FeTaNbO₆ (space group Cm) by HSE06 -> ΔEf -2.6 eV atom⁻¹
Ta₃TiC₄ (space group I4/mmm) by PBEsol -> ΔEf -0.8 eV atom⁻¹
Hg₂Zn₂S₃Se (space group Cm) by r2SCAN -> ΔEf -0.6 eV atom⁻¹
VSnSSe₃ (space group Pm), sheet, 1-layer by r²SCAN+D3(BJ) -> ΔEf -0.5 eV atom⁻¹
Mg₂VI₆ (space group C2/m) by r²SCAN+rVV10 -> ΔEf -1.4 eV atom⁻¹
stannite copper cadmium germanium selenide (space group I4̄2m) by r2SCAN -> ΔEf -0.4 eV atom⁻¹
MgHg₂ZnTe₄ (space group R3m) by HSE06 -> ΔEf -0.5 eV atom⁻¹
Rb2K2ZnP2 (space group R3m) by PBEsol -> ΔEf -0.4 eV atom⁻¹
Ca2Zn3In (space group Cm) by optPBE-vdW (remark: doubtful: it includes the strain energy of another functional's geometry) -> ΔEf -0.4 eV atom⁻¹
Hf₂TaNbGe₂ (space group Immm) by rev-vdW-DF2 (remark: doubtful: it includes the strain energy of another functional's geometry) -> ΔEf -0.6 eV atom⁻¹
Sr3CaY2O6 (space group Cm) by PBEsol -> ΔEf -2.9 eV atom⁻¹
VZn₃Ga₃ (space group R3̄m) by r²SCAN+SOC -> ΔEf -0.1 eV atom⁻¹